[RPBE] ZrGeO4 [I-4m2] (remark: doubtful): directionally averaged hole effective mass (harmonic mean) = 5.542 m0